NaCs$_{2}$I$_{3}$ (P$\bar{3}$m1, no. 164) by RPBE+D3 → m$_{e}$* 0.37 m_e
Zn$_{2}$SnMgO$_{4}$ (Cm, no. 8) by rev-vdW-DF2 → m$_{e}$* 0.24 m_e
FeTiO$_{3}$ (R3m, no. 160) by PBE (remark: doubtful) → m$_{e}$* 2.92 m_e
InSc2BN4 (Cm), +1.5% biaxial strain in the (010) plane by r²SCAN → m$_{e}$* 0.20 m_e
rutile TiO$_{2}$, [110]–[001] shear strain: +1.8% by WC (remark: doubtful) → m$_{e}$* 0.85 m_e; vs experiment: unstrained TiO2 (anatase, I41/amd): electron mass = 1 m_e (single crystal)
hexagonal BN, [11$\bar{2}$0]–[1$\bar{1}$00] shear strain: +1.12% by GFN1-xTB (tight binding) → m$_{e}$* 0.71 m_e
2H-WSe$_{2}$, uniaxial [1$\bar{1}$00] strain of -1% by PBE+D3(BJ) (remark: doubtful) → m$_{e}$* 0.43 m_e
SiSnO4 (P-4m2) by MS2 → m$_{e}$* 0.24 m_e